gaseous WFCl⁻ (quartet, anion of: chlorofluorotungsten) was studied in r²SCAN-D4//ωB97X-D3(BJ) (remark: a ground state's spin is unsure), where its electronic energy of the sextet relative to the quartet equals -0.02 eV. Within B2GP-PLYP-D3(BJ)//ωB97X-D3(BJ), gaseous Mo(OH)2⁻ (quartet, anion of: dihydroxomolybdenum) (remark: spin-contaminated) is found to have an electronic energy of the sextet relative to the quartet of 0.22 eV. gaseous CoO(OH)⁺ (quartet, cation of: hydroxooxocobalt) was studied in B2GP-PLYP-D3(BJ)//ωB97X-D3(BJ) (remark: a ground state's spin is unsure), where its electronic energy of the sextet relative to the quartet equals 0.03 eV. Within r²SCAN-D4//ωB97X-D3(BJ), gaseous RuBr3 (name: ruthenium tribromide) is found to have an electronic energy of the sextet relative to the quartet of 0.23 eV and an electronic energy of the doublet relative to the quartet of 0.55 eV. gaseous MoO⁻ (quartet, anion of: molybdenum monoxide) was studied in r²SCAN-D4//ωB97X-D3(BJ) (remark: a ground state's spin is unsure), where its electronic energy of the sextet relative to the quartet equals -0.23 eV. Within ωB97M-V//ωB97X-D3(BJ), gaseous Fe(C4H6)⁻ (quartet, anion of: (butadiene)iron) (remark: a ground state's spin is unsure; spin-contaminated) is found to have an electronic energy of the sextet relative to the quartet of 0.17 eV. gaseous CoOCl⁺ (quartet, cation of: chlorooxocobalt) was studied in r²SCAN-D4//ωB97X-D3(BJ) (remark: a ground state's spin is unsure), where its electronic energy of the sextet relative to the quartet equals 0.38 eV. gaseous WCp (name: (cyclopentadienyl)tungsten) was studied in B2GP-PLYP-D3(BJ)//ωB97X-D3(BJ) (remark: a ground state's spin is unsure; a structure keeps a stray imaginary mode), where its electronic energy of the sextet relative to the quartet equals 0.23 eV. gaseous RuS⁻ (quartet, anion of: ruthenium monosulfide) was studied in ωB97M-V//ωB97X-D3(BJ), where its electronic energy of the sextet relative to the quartet equals 0.42 eV. gaseous VBr⁻ (quartet, anion of: vanadium monobromide) was studied in PBE0-D3(BJ)//ωB97X-D3(BJ) (remark: a ground state's spin is unsure), where its electronic energy of the sextet relative to the quartet equals -0.03 eV. gaseous Mo(CNMe)⁻ (quartet, anion of: (methyl isocyanide)molybdenum) was studied in ωB97M-V//ωB97X-D3(BJ) (remark: spin-contaminated), where its electronic energy of the sextet relative to the quartet equals 0.31 eV. Within PBE0-D3(BJ)//ωB97X-D3(BJ), gaseous CoO(OH)2 (name: dihydroxooxocobalt) is found to have an electronic energy of the sextet relative to the quartet of 0.43 eV. gaseous RuClBr⁺ (quartet, cation of: bromochlororuthenium) was studied in r²SCAN-D4//ωB97X-D3(BJ), where its electronic energy of the sextet relative to the quartet equals 0.00 eV. Within PBE0-D3(BJ)//ωB97X-D3(BJ), gaseous Mo(allyl) (name: (allyl)molybdenum) is found to have an electronic energy of the sextet relative to the quartet of 0.30 eV. Within ωB97M-V//ωB97X-D3(BJ), gaseous VI⁻ (quartet, anion of: vanadium monoiodide) (remark: a ground state's spin is unsure) is found to have an electronic energy of the sextet relative to the quartet of 0.21 eV. Within ωB97M-V//ωB97X-D3(BJ), gaseous OsI4⁻ (quartet, anion of: osmium tetraiodide) is found to have an electronic energy of the sextet relative to the quartet of 0.20 eV and an electronic energy of the doublet relative to the quartet of 0.29 eV. gaseous RuCl2⁺ (quartet, cation of: ruthenium dichloride) was studied in PBE0-D3(BJ)//ωB97X-D3(BJ), where its electronic energy of the sextet relative to the quartet equals 0.03 eV. gaseous OsI (name: osmium monoiodide) was studied in B2GP-PLYP-D3(BJ)//ωB97X-D3(BJ), where its electronic energy of the sextet relative to the quartet equals 0.15 eV. Within r²SCAN-D4//ωB97X-D3(BJ), gaseous RuBr2⁺ (quartet, cation of: ruthenium dibromide) (remark: a ground state's spin is unsure) is found to have an electronic energy of the sextet relative to the quartet of -0.02 eV. Within r²SCAN-D4//ωB97X-D3(BJ), gaseous RuF2⁺ (quartet, cation of: ruthenium difluoride) is found to have an electronic energy of the sextet relative to the quartet of 0.10 eV. gaseous Mo(C2H4)⁻ (quartet, anion of: (ethylene)molybdenum) was studied in B2GP-PLYP-D3(BJ)//ωB97X-D3(BJ) (remark: a ground state's spin is unsure), where its electronic energy of the sextet relative to the quartet equals 0.06 eV. gaseous W(CO)2⁺ (quartet, cation of: dicarbonyltungsten) was studied in ωB97M-V//ωB97X-D3(BJ) (remark: a ground state's spin is unsure), where its electronic energy of the sextet relative to the quartet equals 0.06 eV. Within r²SCAN-D4//ωB97X-D3(BJ), gaseous FeI2(CO)⁺ (quartet, rearranged, cation of: carbonyldiiodoiron) is found to have an electronic energy of the sextet relative to the quartet of 0.21 eV. gaseous Cr(acac)2⁻ (quartet, anion of: bis(acetylacetonato)chromium) was studied in B2GP-PLYP-D3(BJ)//ωB97X-D3(BJ), where its electronic energy of the sextet relative to the quartet equals 0.24 eV.